Simulation summary

According to r²SCAN-D4/SMD//B3LYP-D4 with no outer waters, the aqueous conversion of [Ru(P2O7)(H2O)4]⁻ (octahedral, doublet, ligand bound by 2 phosphoryl O) to [Ru(HP2O7)(OH)(H2O)3]⁻ (octahedral, doublet, ligand bound by 2 phosphoryl O, protonated at phosphoryl O) (balanced by liquid water; ligand, in any protonation state: pyrophosphate) (remark: not checked against measurements) has a ΔG° at 25 °C of -6.2 kJ/mol.
According to RPBE ΔSCF on r²SCAN+rVV10 geometries, a C atom (in CH3; bonded to 3 H, and to Ru of the surface; one of 2 alike) of reacted InMe3 (split into CH3In (on Ru) and 2 × CH3 (on Ru)) on (0001) face of ruthenium with 25% of its hcp hollows filled by oxygen in a 2×2 superstructure (coverage 0.99 per nm²) (remark: not checked against measurements; other products may be lower) has a C 1s core-level shift relative to C bonded to 3 H and In in gas-phase InMe3, with the work function of the adsorbate-free surface added of -1.64 eV.
At the transition-state theory on optB88-vdW//r²SCAN+rVV10 (no better than guessing on published processes) level, the initial uptake of tricarbonyl(trimethylenemethane)ruthenium after the inhibitor bis(dimethylamino)dimethylsilane (100 Pa; a layer with a one-molecule gap in each cell wherever it stays) on uncovered Ru(0001) vs. NH₂/NH-terminated amorphous Si₃N₄ (4.3 and 4.3 per nm² respectively) (precursor at 10 Pa) (remark: r2SCAN+rVV10 missed its lab check on sticking probabilities; first steps on ideal surfaces, not a film's selectivity; one patch of a glass that a learned potential made; the limits are for a further step that takes 1 s or no time; the slab has a lower form; this approach missed its lab check on selectivity; uptake on Ru(0001) may be too high) shows a lower bound on the base-10 logarithm of the uptake rate on Ru(0001) relative to Si₃N₄ at 150 °C of 6.9, a lower bound on the base-10 logarithm of the uptake rate on Ru(0001) relative to Si₃N₄ at 250 °C of 6.4, a lower bound on the base-10 logarithm of the uptake rate on Ru(0001) relative to Si₃N₄ at 350 °C of 6.1, an upper limit of log10 of the uptake rate on Ru(0001) over that on Si₃N₄ at 150 °C of 11.8, an upper limit of log10 of the uptake rate on Ru(0001) over that on Si₃N₄ at 250 °C of 11.8 and an upper limit of log10 of the uptake rate on Ru(0001) over that on Si₃N₄ at 350 °C of 10.5.
According to LAK ΔSCF on r²SCAN geometries, an O atom (neighbours In at 2.06 Å (which has 6 O), In at 2.15 Å (5 O), In at 2.19 Å (5 O)) in amorphous In-Ga-Zn oxide (In:Ga:Zn = 3:1:1) (defect-free, quenched sample 2) (remark: not checked against measurements; a learned potential made the glass) has an O 1s XPS binding energy shift vs. the mean over O atoms in the defect-free film of -0.56 eV.
At the r²SCAN+rVV10 level, rs-ZnO with 8.33 cation% Mg (stress-free, one quasi-random Zn44Mg4O48 cell) shows a cell volume normalized per cation site of 19.18 Å³.
At the DFT (r2SCAN) level, substitutional Se on the As site (Se_As) in cubic GaAs (charge +1) shows a Se–Ga distance to the 4 nearest Ga neighbors of 2.57 angstrom and a Se–Ga stretching force constant for the 4 nearest Ga neighbors of 2.7 eV/Å².
According to DFT (r2SCAN), substitutional Se (Se_C) in C [Fd-3m] (charge +2) has an off-center displacement of Se of 0.00 angstrom.
At the DFT (r2SCAN) level, an O vacancy in amorphous Ga-Zn oxide (Ga:Zn = 1:5) (150-atom sample no. 1) (remark: a learned potential made the glass; not checked against measurements) shows a percolation barrier for migration, referenced to the deepest site, charge +2 of 1.38 eV.
According to ωB97M-V//ωB97X-D3(BJ), the reaction TeH(NCO)(g) + e⁻ → TeH(g) + NCO⁻(g) (remark: not checked against measurements) has a thermodynamic threshold (T = 0 K) of -1.13 eV.
At the DFT (LDA) level, polar orthorhombic (Pca21) ZrO2 with Si on 6.25% of the cation sites (clamped to the polar phase's (001) plane at +3% biaxial strain, in its own lowest orientation, one quasi-random Zr30Si2O64 cell) (remark: not checked against measurements; the best-oriented polar phase is strongly distorted) shows a smallest of the three pseudocubic lattice parameters of 4.906 angstrom, a pseudocubic lattice parameter b_pc, with a_pc ≤ b_pc ≤ c_pc of 5.154 angstrom and a longest edge of the pseudocubic cell of 5.394 angstrom.
According to ωB97M-V/SMD//B3LYP-D4, the aqueous cleavage of the Si-C bond of SiF3-CH3 (a cluster model of a low-k organosilicate) by HF2⁻ (1 further explicit water, etchant at 1 mol/L, an alternative to the lowest path found, associative path) (remark: this method missed its lab check; with so few waters the separated reactants lie too high, so the etchant seems too reactive) has a largest free energy barrier at 25 °C measured from the reactants or any preceding minimum of 124.4 kJ/mol.
At the vdW-DF2 level, Cl adatom on a bare Ta(110) slab (coverage 0.81 per nm²) (remark: the same calculation in r2SCAN+rVV10 missed its lab check) shows an energy of adsorption, negative when adsorption is favorable of -4.22 eV and a binding energy relative to ½ Cl₂ (negative = more stable than ½ Cl₂) of -3.08 eV.
At the HSE06 on r²SCAN geometries level, a Zn atom (bonded to 5 O; 2.73 Å from the defect) at an O vacancy holding two H (charge +2; as one H on metal and a hydroxyl; the missing O was bonded to 1 In and 3 Zn; nearest metals Zn at 1.9 Å, Zn at 1.9 Å, In at 2.4 Å, Zn at 2.5 Å and Zn at 3.0 Å) in amorphous indium zinc oxide with an atomic In:Zn ratio of 1:3 (remark: such values missed their lab check; a learned potential made the glass) shows a zinc-67 quadrupolar coupling C_Q of -29.1 MHz.
According to HSE06 on r²SCAN geometries, heavily doped SiGe (F-43m) with 3.7% substitution of Si by C ([C] = 8.7×10²⁰ cm⁻³) (ordered alloy, periodic array of neutral dopants, at the undoped r2SCAN lattice, no spin-orbit coupling) (remark: this method missed its lab check; other states lie between the host-like edges) has a theoretical change in E_g with doping (host-like valence edge to host-like conduction edge) of -0.002 eV.
According to r²SCAN+rVV10, PH3 adsorbed on β-Si3N4(0001) with 6.0 OH and 6.0 NH per nm² (coverage 0.67 per nm², intact) (remark: not checked against measurements; the surface is metastable, as it has a lower form) has an energy of adsorption, negative when adsorption is favorable of -0.33 eV.
At the RPBE-D3//r²SCAN+rVV10 level, (1,5-cyclooctadiene)dimethylplatinum adsorbed on hydroxylated α-Al2O3(0001), with 15.3 bridging OH per nm² (coverage 0.73 per nm², intact) (remark: not checked against measurements) shows an energy of adsorption, negative when adsorption is favorable of -0.99 eV.
At the r²SCAN molecular dynamics level, the silicon recoil atom in SiGe [F-43m] (bonded to 4 Ge, 144-atom cell at 0 K, kicked along [1 1 0.17], 28° from pointing at a bonded neighbour, on a line that passes 0.5 Å from the Si atom 3.9 Å ahead, one trajectory after a recoil of 39.1 eV) (remark: may depend on the cell's size, as an interstitial ended nearer an image of its vacancy) shows a number of surviving Ge vacancies of 0.00, a number of surviving Si vacancies of 1, a total number of atoms left in interstitial, off-lattice or antisite positions of 3, a like-atom replacement count of 1 and a distance between the initial and final positions of the primary knock-on atom (PKA) of 6.8 angstrom.
At the hybrid DFT (HSE06) level, O interstitial near the amorphous HfO₂/amorphous In₃GaZn₂O₈ interface (5.8 Å into the amorphous In3GaZn2O8 from interface 2, bonded to 1 O at charge +2, bonded to 1 Ga + 2 In + 1 Zn at charge -2) (remark: one site in one model; a metastable level; the glass itself may hold the carrier; the defect moves or rebonds away from this site; not converged with the cell's size; this method missed its lab check) shows an E(+1/0) − E_V, with E_V of amorphous In₃GaZn₂O₈ of 0.69 eV, an energy from the +1/0 transition level up to the amorphous In₃GaZn₂O₈ CBM of 1.57 eV, an E(+1/0) − E_V, with E_V of amorphous HfO₂ of 0.89 eV, an energy from the +1/0 transition level up to the amorphous HfO₂ CBM of 4.67 eV, an E(-1/-2) − E_V, with E_V of amorphous In₃GaZn₂O₈ of 1.36 eV and an energy from the -1/-2 transition level up to the amorphous In₃GaZn₂O₈ CBM of 0.90 eV.
At the PW6B95-D3(BJ)//ωB97X-D3(BJ) level, the product complex for the gas-phase ligand-exchange reaction WCl₆ + Zn(C₂H₅)₂ → W(C₂H₅)Cl₅ + Zn(C₂H₅)Cl (singlet) (remark: not checked against measurements) shows a ΔH(298 K) relative to separated reactants of -105.0 kJ/mol.
At the r²SCAN-D4/SMD//B3LYP-D4 level, the aqueous cleavage of the B-F bond of [B(OH)3-F]⁻ by acid hydrolysis with H3O⁺ (3 further explicit waters, etchant at 1 mol/L, dissociative path) (remark: this method missed its lab check) shows a largest free energy barrier at 25 °C measured from the reactants or any preceding minimum of 37.5 kJ/mol and a per-bond log10 TST rate (rate in s⁻¹) for 1 M etchant at T = 25 °C of 6.2.
At the r²SCAN on HSE06 geometries level, the complex formed by substitutional O on the N site and a vacant N site (O_N–Va_N) in wurtzite AlN [P6₃mc] (charge +1, spin 1/2, about Cs symmetry, nucleus: N with 4 Al at 1.88 to 1.90 Å, 3.56 Å from the atom with the most spin, mean of 2 alike) (remark: in a test radical the isotropic part was over 25% off the all-electron value) shows an a_iso(¹⁴N) of 12.4 MHz and an axial part b of the ¹⁴N hyperfine interaction (A∥ = a_iso + 2b) of 1.40 MHz.
At the CCSD(T)//PBE0-D3(BJ) level, the gas-phase reaction Fe(C6H6)(dmbd) → Fe(dmbd) + C6H6 (dmbd: 2,3-dimethylbutadiene) (remark: not checked against measurements; a large T1 diagnostic; the program warned about an electronic state) shows a bond dissociation energy at 298 K (as an enthalpy) of 295.6 kJ/mol.
At the hybrid DFT (HSE06) level, substitutional Sn on the Si site (Sn_Si) in Si₂N₂O [Cmc2₁] (net spin 1 μB at charge -1 and 0 μB at charge -2) (remark: one charge is never the lowest (negative U); such values missed their lab check) shows a reorganization energy in charge state -1, from the optimized geometry of charge state -2 of 2.06 eV and a reorganization energy in charge state -2, from the optimized geometry of charge state -1 of 1.95 eV.
At the DFT (PBEsol) level, o-Hf₀.₅Zr₀.₅O₂ (Pca2₁, polar) with 1.56% of O sites vacant and uncompensated ((001) film at +2% biaxial strain, one quasi-random Hf16Zr16O63 cell) (remark: not checked against measurements) shows a unit-cell edge length a of 5.345 angstrom, a b of 5.135 angstrom and a unit-cell parameter c of 4.985 angstrom.
At the HSE06 on r²SCAN geometries level, a Ga atom (bonded to 4 O; 3.26 Å from the defect) at an O vacancy holding one H (charge -1; as H on metal; the missing O was bonded to 1 In and 3 Ga; nearest metals Ga at 1.5 Å, Ga at 2.1 Å, Ga at 2.1 Å, In at 2.3 Å and In at 3.5 Å) in amorphous In-Ga oxide (In:Ga = 1:5) (remark: such values missed their lab check; a learned potential made the glass; metals trap two of the electrons, and in HSE06 such forms are almost never as stable as charge +1) shows a gallium-71 quadrupolar coupling C_Q of 21.5 MHz.
At the r²SCAN ΔSCF on r²SCAN+rVV10 geometries level, a surface Ga atom (bonded to 4 O, and to N of the adsorbate; 0.8 Å below the adsorbate-free surface's top heavy atom) beside reacted Sn(NMe2)4 (turned into C8H25N4Sn (with H from the slab, on Ga and O)) on amorphous InGaZnO₄ with 6.9 OH groups/nm² (coverage 0.86 per nm²) (remark: its lab check passed, but had no case like this; one small patch, and a learned potential made the glass; the surface is metastable, as it has a lower form; other products may be lower) shows a Ga 2p3/2 relative binding energy (substrate line set to zero) of 0.34 eV, an initial-state term of ΔE_B(Ga 2p3/2) relative to the substrate line of 0.11 eV and a final-state contribution to the Ga 2p3/2 core-level shift relative to the substrate peak of 0.23 eV.
According to ωB97M-V//ωB97X-D3(BJ), gaseous Ir(NH2)2⁺ (triplet, cation of: diamidoiridium) (remark: the singlet is spin-contaminated, so the true gap is probably about twice this; a ground state's spin is unsure) has an electronic energy difference (singlet minus triplet) of 0.06 eV.
At the r²SCAN-D4/SMD//B3LYP-D4 with no outer waters level, the aqueous conversion of [Al(C3H6NO3)(H2O)4]²⁺ (octahedral, singlet, ligand bound by 1 amine N and 1 carboxyl O, protonated at alcohol O) to [Al(C3H7NO3)(OH)(H2O)4]²⁺ (octahedral, singlet, ligand bound by 1 carboxyl O, protonated at alcohol O and amine N) (balanced by liquid water; ligand, in any protonation state: L-serinate) (remark: not checked against measurements) shows a ΔG° at 25 °C of 0.2 kJ/mol.
At the r²SCAN+rVV10 level, an V(100) substrate with a pseudomorphic Re coating (1 monolayer) (remark: the slab's magnetism may be an artefact) shows a work function Φ of 4.28 eV, a nearest-neighbour distance between first-layer atoms and substrate V atoms of 2.47 angstrom, a net atomic charge from Bader analysis, per first-layer atom of -0.81 e, a magnitude of the Hirshfeld spin population N↑ − N↓ per atom in the top layer of 0.01 μB and a top-layer ε_d relative to E_F of -0.40 eV.
According to RPBE, interstitial C at the C54-TiSi₂(001)/Ti-terminated TiN(111) coincidence interface (one solute atom per 1.38 nm², matched at 7:19 surface cells, rotated by 4.2°, TiN strained by -3.1% and -3.6%, with a the shortest axis and c the longest) (remark: not checked against measurements; an idealized interface, with no sites tried inside the TiN; the host has moments that may be an artifact; the interface was relaxed in a higher electronic state) has a ground-state-site segregation energy from an interstitial site in bulk TiSi₂ (negative if energetically favourable) of -2.32 eV.
According to CCSD(T)//ωB97X-D3(BJ), gaseous HfF2(OH)2 (name: difluorodihydroxohafnium) (remark: not checked against measurements; the ion is at best metastable) has an E(neutral) − E(anion) at the anion's equilibrium geometry of 1.61 eV.
At the transition-state theory on r²SCAN+rVV10 level, the reaction Ru(EtCp)2 → C14H17Ru* + H* (by C-H scission; Ru(EtCp)2 = bis(ethylcyclopentadienyl)ruthenium) at a full inhibitor layer of 1-hexyne (bound by BuCCH → C6H9* + ½ H2; 6.1 per nm²), less one molecule per cell, on pristine Cu(111) (1.48 nm² cell, gas at 10 Pa) (remark: not checked against measurements; assumes that the H is carried off; the inhibitors move aside, over an unknown barrier; with estimated vibrations) shows a log₁₀ of the net reaction rate per surface site (s⁻¹) at 150 °C, side reactions ignored of -18.5, a log₁₀ of the net reaction rate per surface site (s⁻¹) at 250 °C, side reactions ignored of -15.1 and a log₁₀ of the net reaction rate per surface site (s⁻¹) at 350 °C, side reactions ignored of -12.7.